Computed values

With r²SCAN+D3(BJ)-ATM+SOC, we obtain for tetragonal HgTa₈ [I4/mmm] an average volume per atom of 18.0 Å^3/atom.